First-principles data

Calculations on Y3TlZnP4 [P-43m] (+0.8% uniaxial strain along [111]) with PBE yield a hole effective mass mh* harmonically averaged over directions of 0.819 mₑ, a strain energy Es of 0.103 meV atom⁻¹ and a uniaxial stress σ (positive in tension) of 0.165 GPa.
With r²SCAN+rVV10, we obtain for ZnSiO3 [Imm2] (started as Imm2) a hole effective mass mh* harmonically averaged over directions of 1.046 mₑ.
With PBE, we obtain for orthorhombic MgGeN2 [Pna2_1] a hole effective mass mh* harmonically averaged over directions of 0.564 mₑ.
With GLLB-SC, we obtain for ordered Sn0.5Ge2.5N4 [F-43m] ([001] axis strained uniaxially by -0.8%) (remark: doubtful) a hole effective mass mh* harmonically averaged over directions of 0.951 mₑ.
Calculations on ordered Zr1.5Hf1.5N4 [Imm2] with optB88-vdW (remark: doubtful) yield a hole effective mass mh* harmonically averaged over directions of 0.649 mₑ.
With PBE, we obtain for La2CrO6 [I-42m] (remark: doubtful) a hole effective mass mh* harmonically averaged over directions of 2.489 mₑ.
Calculations on LaSnAlTiO6 [F-43m] (-1.2% uniaxial strain along [001]) with PBEsol (remark: doubtful) yield a hole effective mass mh* harmonically averaged over directions of 0.602 mₑ.
Calculations on Li3PS2Se2 [P2_1] with PBE yield a hole effective mass mh* harmonically averaged over directions of 0.937 mₑ, a ΔE vs. Fmm2 order of -5.400 meV atom⁻¹, an arithmetic mean of the Voigt and Reuss shear moduli of 9.58 GPa, a polycrystalline Young's modulus (Hill) of 25.34 GPa, a frequency of the highest optical mode at Γ in the computed cell of 540.3 cm⁻¹ and an isotropic Poisson ratio (VRH) of 0.323.
Calculations on ScBi2AlO6 [R3] with PBE (remark: doubtful) yield a hole effective mass mh* harmonically averaged over directions of 2.040 mₑ.
Calculations on Li4AsH [I4_1/a] ([001] axis strained uniaxially by -0.75%) with revPBE yield a hole effective mass mh* harmonically averaged over directions of 0.916 mₑ, a strain energy Es of -0.398 meV atom⁻¹ and a uniaxial stress σ (positive in tension) of -0.477 GPa.
With PBEsol+D3, we obtain for monoclinic InSe a hole effective mass mh* harmonically averaged over directions of 0.241 mₑ. Experiment gives InSe (hexagonal) a hole mass of 0.5 m_e (in the basal plane).
Calculations on tetragonal rutile SnO2 (+0.8% (001) biaxial strain) with PBE yield a hole effective mass mh* harmonically averaged over directions of 1.488 mₑ, a strain energy Es of 1.302 meV atom⁻¹ and a direction-averaged in-plane stress σip (positive for tension) of 2.032 GPa.
Calculations on Ruddlesden–Popper Li2SrNb2O7 [I4/mmm] with PBE yield a hole effective mass mh* harmonically averaged over directions of 1.748 mₑ.
With PBEsol, we obtain for GeSi2O6 [C222] (+0.5% uniaxial strain along [010]) (remark: doubtful) a hole effective mass mh* harmonically averaged over directions of 3.056 mₑ.
Calculations on ordered Mg0.375Cd0.5Hg0.125S [Pm] with GLLB-SC yield a hole effective mass mh* harmonically averaged over directions of 0.565 mₑ.
With rev-vdW-DF2, we obtain for SnZr3O8 [Amm2] a hole effective mass mh* harmonically averaged over directions of 1.546 mₑ.
Calculations on MgZnNBr [R3m] (at p = 0.5 GPa) with PBE+D3(BJ) yield a hole effective mass mh* harmonically averaged over directions of 0.668 mₑ.
Calculations on SnSi5C6 [P3m1] (+1.2% (0001) biaxial strain) with PBE+D3 yield a hole effective mass mh* harmonically averaged over directions of 0.624 mₑ.
With PBE, we obtain for ZrGeSiO6 [P2] (remark: doubtful) a hole effective mass mh* harmonically averaged over directions of 2.671 mₑ.
Calculations on Mg3CdGe2Si2N8 [P1] with mBJ yield a hole effective mass mh* harmonically averaged over directions of 1.351 mₑ.
Calculations on Y3NbO7 [Cmmm] (at p = 5 GPa) with PBE yield a hole effective mass mh* harmonically averaged over directions of 1.524 mₑ.
With PBEsol, we obtain for BeZn3S4 [R3m] a hole effective mass mh* harmonically averaged over directions of 0.419 mₑ.
With PBEsol, we obtain for cotunnite (PbCl2) [Pnma] (under biaxial strain of +4.5% in the (001) plane, other dimensions fixed) a hole effective mass mh* harmonically averaged over directions of 2.899 mₑ, a strain energy Es of 18.57 meV atom⁻¹ and a direction-averaged in-plane stress σip (positive for tension) of 2.434 GPa.
With r2SCAN, we obtain for Ga2AlSbAs2 [Cm] (-1% biaxial strain in the (001) plane) a hole effective mass mh* harmonically averaged over directions of 0.153 mₑ, a strain energy Es of 2.067 meV atom⁻¹ and a direction-averaged in-plane stress σip (positive for tension) of -1.315 GPa.
With PW91, we obtain for ordered SnIn0.5Al1.5O4 [Cm] a hole effective mass mh* harmonically averaged over directions of 1.044 mₑ.
With LDA, we obtain for HfWO5 [Pmn2_1] (remark: doubtful) a hole effective mass mh* harmonically averaged over directions of 1.516 mₑ.
Calculations on GeSiN2O [Cm] (+3% axial strain along [010] at fixed cross-section) with PBE yield a hole effective mass mh* harmonically averaged over directions of 2.302 mₑ and a uniaxial stress σ (positive in tension) of 7.119 GPa.
Calculations on ordered Hf0.5Zr0.5O2 [P2_1/c] (strained +1.12% in shear between [001] and [010]) with PBE yield a hole effective mass mh* harmonically averaged over directions of 1.884 mₑ.
With r2SCAN, we obtain for Sr3O2S [P-3m1] a hole effective mass mh* harmonically averaged over directions of 0.799 mₑ.
Calculations on NaAg2AsS4 [I-42m] with RPBE yield a hole effective mass mh* harmonically averaged over directions of 0.695 mₑ.
Calculations on ordered CaZr0.5Ti0.5O3 [P4/mmm] with r2SCAN (remark: doubtful) yield a hole effective mass mh* harmonically averaged over directions of 1.494 mₑ.
With PBE, we obtain for arsenopyrite-type RuSbS ([010] axis strained uniaxially by +0.75%) a hole effective mass mh* harmonically averaged over directions of 0.601 mₑ.